First-principles data

Within r²SCAN, NiPtZn₂ (space group I4/mmm, tetragonal) is found to have a volume of 13 Å³/atom.
Ti₃GaC (space group Cmmm, orthorhombic) was studied in r²SCAN, where its volume equals 14 Å³/atom.
MgAu2Zn5 (space group Immm) was studied in r²SCAN, where its volume equals 17 Å³/atom.
LaAlSi (space group P-6m2, hexagonal) was studied in r²SCAN, where its volume equals 23 Å³/atom.
Within r²SCAN, InSn₅ (space group P-1, triclinic) is found to have a volume of 27 Å³/atom.
Cs₂CuI₃Br (space group Immm, orthorhombic) was studied in r2SCAN+rVV10, where its volume equals 40 Å³/atom.
Within r2SCAN+rVV10, Ag₂CuBr₂Cl (space group Cmc2₁, orthorhombic) is found to have a volume of 23 Å³/atom.
Within r²SCAN, Ag₂BiPuSe₄ (space group P2/m, monoclinic) is found to have a volume of 25 Å³/atom.